DFT results

| compound | space group | method | shear modulus μ [GPa] | elastic modulus (E) [GPa] |
|---|---|---|---|---|
| Al₄SiC₄ | P6₃mc, hexagonal | r2SCAN | 122 | 292 |
| Zn₂AuBaGe | I4mm, tetragonal | r2SCAN | 31 | 79 |
| Rh5Ir3 | P4/mmm | r2SCAN | 190 | 474 |
| Ti₂HfC₃ | Immm, orthorhombic | PBEsol | 183 | 443 |
| FeIn8Ga7Sb16 | I-42m | r²SCAN+rVV10 | 25 | 65 |
| barium zirconium borate (BaZr(BO₃)₂) | R3̄c, rhombohedral | r2SCAN | 36 | 96 |
| GaPdV₆ | Pm3̄, cubic | r2SCAN | 84 | 215 |
| In₂YTe₄ | R3̄m, rhombohedral | r²SCAN+rVV10 | 6 | 17 |
| GaSc₂Te | C2/m, monoclinic | r2SCAN | 30 | 77 |
| MnCeRb₂O₄ | P2/m, monoclinic | r²SCAN+U | 36 | 94 |
| alpha-MnMoO4-type chromium vanadate | - | r²SCAN+U | 63 | 168 |
| BSe | R-3m | r²SCAN+D4 | 38 | 91 |
| Ga₃AsTeSe₂ | Cm, monoclinic | r²SCAN+rVV10 | 29 | 72 |
| Ti₅Sb₃ | P6₃/mcm, hexagonal | r2SCAN | 26 | 72 |
| AlZnNi₃Ca | P2/m, monoclinic | r2SCAN | 58 | 148 |
| SnAgNd | P6₃mc, hexagonal | r²SCAN+rVV10 | 45 | 113 |